Calculated properties

Q: What does r²SCAN+rVV10 give for an O vacancy near the interface of HfO2/SiO2 on Si(001) (model 2) (0.5 Å into the Si from interface 1, the upper (001) face of Si against SiO2, total charge 0, reaction: Si-Si + H2O → Si-OH + H-Si) (remark: one path at one site in one model; not checked against measurements)?
A: The energy barrier from the initial state to the transition state is 1.41 eV, the reverse activation energy is 1.64 eV and the reaction energy ΔE_r (E_FS − E_IS) is -0.24 eV.

Task: estimate the HSE result for an O vacancy near the interface of SiO2 on Si(001) (model 3) (0.9 Å into the Si from interface 1, total charge 0, reaction: Si-Si + H2 → Si-H + H-Si) (remark: one path at one site in one model; not checked against measurements).
Answer: energy barrier from the initial state to the transition state 1.48 eV, reverse activation energy 2.07 eV and reaction energy ΔE_r (E_FS − E_IS) -0.59 eV

Q: What does r²SCAN give for threefold-coordinated Si with back bonds to one Ge, one O and one Si near the interface of HfO₂/SiO₂ on Si-strained Si₀.₅Ge₀.₅(001) (0.7 Å into the Si0.5Ge0.5 from interface 1, the upper (001) face of Si0.5Ge0.5 against SiO2, total charge 0, reaction: Si-H → bare Si + H in a nearby bond) (remark: one path at one site in one model; the same calculation in HSE06 missed its lab check)?
A: The energy barrier from the initial state to the transition state is 3.08 eV, the reverse activation energy is 0.84 eV and the reaction energy ΔE_r (E_FS − E_IS) is 2.24 eV.

Task: estimate the HSE result for a Si dangling bond (backed by two Si and one Ge) near the interface of SiO2 on Si0.5Ge0.5(001) strained to Si (0.8 Å into the Si0.5Ge0.5 from interface 2, total charge 0, reaction: Si• + HCl → Si-Cl + H) (remark: one path at one site in one model; a route with other bond changes is lower; the released atom ends up bonded, not free; not checked against measurements).
Answer: energy barrier from the initial state to the transition state 0.47 eV and reverse activation energy 1.41 eV